{"compound": "isolated Ru adatom on Cu(111) with 25% Co in the top layer", "method": "r2SCAN+rVV10", "remark": "not checked against measurements; the added element's arrangement is assumed", "Ea for hopping along the fast-diffusion direction [eV]": 0.498}